{"formula": "orthorhombic W4Ni3", "sg": "#42", "xc": "EAM (force field)", "remark": "doubtful: it relaxed to a cell whose proportions differ from the given one's by over 8%", "volume [Å³/atom]": 14}
{"formula": "cubic hafnium oxysulfide (HfOS)", "sg": "#198", "xc": "PBEsol", "lowest optical phonon at the zone centre (negative if imaginary) [cm⁻¹]": 104.9, "mean electronic relative permittivity": 7.295, "long-wavelength refractive index (mean over directions)": 2.701, "birefringence (extraordinary less ordinary index)": 0.000}
{"formula": "trigonal Ge2BiInS5", "sg": "#156", "xc": "LDA", "electron effective mass [m_e]": 0.27}
{"formula": "trigonal HgPbSSe", "sg": "#156", "xc": "rev-vdW-DF2", "theoretical smallest direct gap [eV]": 0.397}
{"formula": "LaYSc2O6", "sg": "R32", "case": "at 4 GPa", "xc": "PBE", "change in volume [%]": -2.549}
{"formula": "orthorhombic PtRh2Al3", "sg": "#65", "xc": "PBE", "density [g/cm³]": 9.576, "mean distance to the nearest neighbour [Å]": 2.617, "lattice constant a [Å]": 4.118, "lattice constant b [Å]": 12.36, "lattice constant c [Å]": 3.284, "mean distance from the Pt site to its 8 nearest neighbours [Å]": 2.652}
{"formula": "Ti2MoCo", "sg": "P2/m", "xc": "PBE", "density of states within about 0.2 eV of the Fermi level [states/eV per atom]": 1.013, "mean Fermi velocity [10⁵ m/s]": 2.903}
{"formula": "monoclinic ZrNbNO3", "sg": "#4", "xc": "PBEsol", "theoretical smallest direct gap [eV]": 2.609}
{"formula": "trigonal BaCd2CSe", "sg": "#156", "case": "under biaxial strain of +2% in the (0001) plane", "xc": "PBEsol", "energy relative to the unstrained cell [meV/atom]": 5.433, "mean in-plane stress, positive in tension [GPa]": 1.875}
{"formula": "trigonal Cd3Hg3Se2Te4", "sg": "#156", "xc": "PBEsol", "lattice constant a [Å]": 4.507, "lattice constant c [Å]": 22.03, "density [g/cm³]": 6.889, "mean distance to the nearest neighbour [Å]": 2.737}
{"formula": "hexagonal SrMg3", "sg": "#194", "case": "under biaxial strain of +2.25% in the (0001) plane", "xc": "PBE", "volume [Å³/atom]": 31}
{"formula": "cubic NiCoAl", "sg": "#216", "case": "under biaxial strain of -0.75% in the (001) plane", "xc": "PET-OMat-S (machine-learned potential)", "energy relative to the unstrained cell [meV/atom]": 0.687, "mean in-plane stress, positive in tension [GPa]": -1.048}
{"formula": "hexagonal SnSiGe2", "sg": "#186", "case": "under biaxial strain of +0.8% in the (0001) plane", "xc": "PBEsol", "volume [Å³/atom]": 25}
{"formula": "tetragonal Rb2ClBr", "sg": "#123", "case": "lattice fixed to that of Cs2ClBr", "xc": "HSE06+D3(BJ)", "theoretical smallest direct gap [eV]": 4.940}
{"formula": "spinel zinc indate", "sg": "#227", "xc": "LDA", "theoretical band gap [eV]": 1.2}
{"formula": "trigonal ZnCd5Te6", "sg": "#157", "case": "under biaxial strain of +2% in the (0001) plane", "xc": "PET-MAD-S 1.6 (machine-learned potential)", "energy relative to the unstrained cell [meV/atom]": 5.556, "mean in-plane stress, positive in tension [GPa]": 1.310}
{"formula": "hexagonal palladium disulfide (PdS2)", "sg": "#194", "xc": "LDA", "remark": "doubtful", "density of states within about 0.2 eV of the Fermi level [states/eV per atom]": 0.300}
{"formula": "orthorhombic CrInF5", "sg": "#71", "xc": "MACE-MPA-0 (machine-learned potential)", "lowest optical phonon at the zone centre (negative if imaginary) [cm⁻¹]": -185.1}
{"formula": "TiCoCu2", "sg": "P4mm", "case": "+1.5% biaxial strain in the (001) plane", "xc": "PBEsol", "lattice constant a [Å]": 3.083, "lattice constant c [Å]": 5.187, "density [g/cm³]": 7.875, "mean distance to the nearest neighbour [Å]": 2.469, "shortest distance from Cu to its first shell of neighbours [Å]": 2.472, "longest distance from Cu to its first shell of neighbours [Å]": 3.083}
{"formula": "tetragonal CsYHf2O6", "sg": "#123", "xc": "PET-OMat-S (machine-learned potential)", "elastic constant C44 [GPa]": 59.51, "Poisson's ratio (Hill average)": 0.278, "longitudinal speed of sound in a polycrystal [km/s]": 5.855, "transverse speed of sound in a polycrystal [km/s]": 3.246, "elastic Debye temperature [K]": 445.3}
{"formula": "rhombohedral Sn3SiO8", "sg": "#148", "xc": "optB88-vdW", "remark": "doubtful: the k-points may have missed a band edge, or a crossing of bands", "hole mass (harmonic mean over directions) [m_e]": 3.425}
{"formula": "orthorhombic Ca3SiSe", "sg": "#74", "xc": "r2SCAN", "remark": "without LO-TO splitting", "highest zone-center phonon [cm-1]": 283}
{"formula": "Ge2SiC", "sg": "Pmm2", "case": "+2% uniaxial strain along [010], other dimensions held", "xc": "PET-MAD-S 1.6 (machine-learned potential)", "remark": "doubtful: it relaxed to a cell whose proportions differ from the given one's by over 8%", "energy relative to the unstrained cell [meV/atom]": 3.859, "uniaxial stress, positive in tension [GPa]": 3.674}
{"formula": "cubic LuBr2", "sg": "#225", "xc": "PET-OMAD-S (machine-learned potential)", "formation energy [eV/atom]": -1.3}